Computed values

CaCr2F10 [C2] by PBE+U → formation energy -3.0 eV per atom
LiZn3SbO6 [R-3c] by GGA-PBEsol → formation energy -1.4 eV per atom
Hf3TiCN3 [I4mm] by MACE-MPA-0 (machine-learned potential) → formation energy -1.6 eV per atom
ordered Sr0.5Ba0.5TiO3 [Amm2] by GGA-PBE → formation energy -3.1 eV per atom
Ti2CrN3 [C2/c] by GGA-PBEsol → formation energy -1.5 eV per atom
SnPbSi2O8 [Imm2] by MACE-MPA-0+D3(BJ) (machine-learned potential) → formation energy -2.0 eV per atom
TaSi2C3 [P3m1] by PET-MAD-S 1.6 (machine-learned potential) → formation energy -0.1 eV per atom
CoPtPdNi [Pmmm] by GGA-PBEsol → formation energy 0.0 eV per atom
PbSnTe3 [R3m] by r2SCAN+rVV10 → formation energy -0.3 eV per atom
MnFeCo3Ni3 [P-4m2] by LDA (remark: doubtful: it includes the strain energy of another functional's geometry) → formation energy 0.0 eV per atom
ordered Mg0.75Zn0.25S [C2/m] by PBEsol+D3(BJ) (remark: doubtful: it includes the strain energy of another functional's geometry) → formation energy -1.4 eV per atom
manganese gallium nitride (Mn3GaN) [Pm-3m] by GGA-PBEsol → formation energy -0.4 eV per atom